r2SCAN meta-GGA gives wurtzite AlN with Ca on 16.7% of the cation sites and Ti on 16.7% of the cation sites ((0001) film at -3% biaxial strain, one quasi-random Al32Ca8Ti8N48 cell) (remark: not checked against measurements) a lattice constant a of 3.157 Å and a lattice constant c of 5.245 Å.